Simulation summary

When magnesium hafnate (space group R3̄) is calculated with SCAN, the electron effective mass is 2.11 m_e.
When the (001) surface of Ti6CrGa5 (space group Immm) (12.0 Å film) is calculated with r2SCAN meta-GGA, the mean distance to the nearest neighbour is 2.663 Å, the distance between the film's outermost nuclei is 10.05 Å and the shortest distance between two atoms is 2.548 Å.